Simulation summary

According to r2SCAN, OS3Si2 (C2) (remark: without LO-TO splitting) has a maximum zone-center phonon frequency (no LO-TO splitting) of 965 cm⁻¹. At the WC level, AsCa2Cl (P4/mmm) shows a volume of 25 Å^3/atom. At the r2SCAN level, CaO8Sc4Sr (F-43m) shows a volume of 14 Å^3/atom. At the mTASK level, MgNa2Se4Zr (P2/m) (+0.5% biaxial strain parallel to (010)) shows a theoretical energy gap of 1.7 eV. According to SevenNet-l3i5 (machine-learned potential), Mn2Sn2Y (Fmmm) has a highest Γ-point phonon frequency of the simulation cell of 242.8 cm⁻¹. At the HSE06+D3(BJ) level, Ga4S3Te (P3m1) shows a theoretical lowest direct band-gap energy E_dir of 1.009 eV and an orientationally averaged effective hole mass (harmonic average) of 0.260 m0. At the PBEsol level, N4NbTa3 (Pmm2) shows a θ_D from the mean sound velocity of 645.0 K. At the WC level, KCuCl2 (R-3m) (+1% biaxial strain in the (0001) plane) shows a volume of 35 Å^3/atom.